Q: What does DFT (r2SCAN) give for AgCaLaS₃ (space group No. 62)?
A: The mean Bader charge (Ag) is 0.24 e, the mean Bader charge (Ca) is 1.55 e, the mean Bader charge (La) is 1.92 e and the mean Bader charge (S) is -1.24 e.

Q: What does DFT (r2SCAN) give for Ba11(CN2)2N6 (space group P42/mnm)?
A: The energy above hull is 29 meV/atom, the cohesive energy is 4.43 eV/atom and the density is 5.12 g/cm³.

Q: What does DFT (r2SCAN) give for TiVPtZn (space group F-43m)?
A: The elastic constant (C11) is 246 GPa, the elastic constant (C12) is 138 GPa and the elastic constant (C44) is 132 GPa.

Q: What does DFT (r2SCAN) give for Al₈Ca₃Y (space group No. 156)?
A: The states at the Fermi level is 0.50 per eV per atom.

Q: What does DFT (r2SCAN) give for CFKO₃Sr (space group No. 187)?
A: The electrons per atom (filled shells, F 2p) is 5.8 and the band centre from the valence band top (filled shells, F 2p) is -2.90 eV.

Task: estimate the r2SCAN+rVV10 result for Cl₅InTl₄ (space group No. 79).
Answer: nearest neighbours (In–Cl) 2.63 Å and nearest neighbours (Tl–Cl) 3.10 Å

Q: What does DFT (r2SCAN) give for BaCaAuN (space group Cmcm)?
A: The nearest neighbours (Ca–N) is 2.44 Å, the nearest neighbours (Ba–N) is 2.71 Å and the nearest neighbours (Au–Au) is 2.99 Å.

Task: estimate the r2SCAN+rVV10 shifted to the HSE06 gap result for FrCdP (space group P4/nmm).
Answer: refractive index at 589 nm (across c) 3.35 and refractive index at 589 nm (along c) 3.25

Q: What does r2SCAN+rVV10 give for AsBiSb₂Y₄ (space group No. 10)?
A: The mean interband ε2 from 800 to 2500 nm is 8.5.

Task: estimate the DFT (r2SCAN) result for RbBe2PH2 (space group Cmcm).
Answer: energy above hull 0.0 meV/atom, cohesive energy 3.17 eV/atom and density 2.33 g/cm³

Q: What does r2SCAN+rVV10 give for Ba₄Bi₂S (space group No. 139)?
A: The hole mass (in the ab plane) is 1.6 m_e and the hole mass (along c) is 0.30 m_e.

Q: What does DFT (r2SCAN) give for Y2ZrRu3 (space group Cmmm)?
A: The mean interband ε2 from 800 to 2500 nm is 14.

Q: What does r2SCAN+U give for BaO₁₂Ti₆ (space group No. 2)?
A: The other spins edge below the valence band top is 2.79 eV and the other spins edge above the conduction band bottom is 0.09 eV.

Q: What does DFT (r2SCAN) give for La2Pt4Ge3Si (space group P-4m2)?
A: The electrons per atom (filled shells, Ge 4s) is 1.4, the band centre from the Fermi level (filled shells, Ge 4s) is -9.28 eV, the electrons per atom (filled shells, Ge 4p) is 2.8, the band centre from the Fermi level (filled shells, Ge 4p) is -3.81 eV, the electrons per atom (filled shells, Si 3p) is 2.7 and the band centre from the Fermi level (filled shells, Si 3p) is -3.78 eV.

Q: What does r2SCAN+U give for MnO₆SbSr (space group No. 149)?
A: The colour CIELAB (L*) is 39, the colour CIELAB (a*) is 2, the colour CIELAB (b*) is -8 and the colour CIELAB (C*) is 8.

Task: estimate the DFT (r2SCAN) result for TiVMn2As4 (space group P2/m).
Answer: mean Bader charge (Ti) 1.46 e, mean Bader charge (V) 1.18 e, mean Bader charge (Mn) 0.88 e and mean Bader charge (As) -1.10 e

Q: What does DFT (r2SCAN) give for CuPdTi₄ (space group No. 123)?
A: The mean Bader basin volume (Ti) is 13.0 Å³, the mean Bader basin volume (Pd) is 20.8 Å³ and the mean Bader basin volume (Cu) is 18.0 Å³.

Task: estimate the r2SCAN+rVV10 result for AsP₂Sb₃Th₆ (space group No. 12).
Answer: plasma frequency 2.54 eV, rms Fermi velocity 4.30 ×10⁵ m/s, resistivity times mean free path 34.5 ×10⁻¹⁶ Ω m², lowest plasma frequency 1.42 eV, highest plasma frequency 2.96 eV and resistivity times mean free path along best axis 25.8 ×10⁻¹⁶ Ω m²

Q: What does r2SCAN+rVV10 give for Y(SH)2Cl (space group P21/m)?
A: The electrons per atom (filled shells, Y 4d) is 1.7, the electrons per atom (filled shells, H 1s) is 0.5, the band centre from the valence band top (filled shells, H 1s) is -5.00 eV, the electrons per atom (filled shells, S 3p) is 4.6, the band centre from the valence band top (filled shells, S 3p) is -2.61 eV and the electrons per atom (filled shells, Cl 3p) is 5.5.

Q: What does DFT (r2SCAN) give for SmPtP (space group P-6m2)?
A: The interband ε2 (0.5 eV) is 15, the interband ε2 (0.75 eV) is 20, the interband ε2 (1 eV) is 12, the interband ε2 (1.25 eV) is 7.9, the interband ε2 (1.5 eV) is 18 and the interband ε2 (2 eV) is 12.

Task: estimate the r2SCAN+rVV10 result for Ag₂As₂Cs₃Na (space group No. 6).
Answer: formation energy -0.44 eV per atom

Q: What does DFT (r2SCAN) give for NiSi₂Zr₆ (space group No. 189)?
A: The interband ε2 (3 eV) is 13 and the interband ε2 (5 eV) is 11.

Q: What does DFT (r2SCAN) give for CaMgSr (space group No. 107)?
A: The field gradient Vzz (Sr) is -1.38 ×10²¹ V/m², the field gradient's asymmetry (Sr) is 0.00, the quadrupole coupling size (Sr) is 10.2 MHz, the highest NQR line (Sr) is 1.70 MHz, the field gradient Vzz (Ca) is 0.45 ×10²¹ V/m² and the field gradient's asymmetry (Ca) is 0.00.

Task: estimate the r2SCAN shifted to the HSE06 gap result for TlBa4SbO8 (space group Cmmm).
Answer: refractive index at long wavelengths 1.99, electronic permittivity 3.95, refractive index at 589 nm 2.04, birefringence at long wavelengths 0.092, birefringence at 589 nm 0.104 and Abbe number 28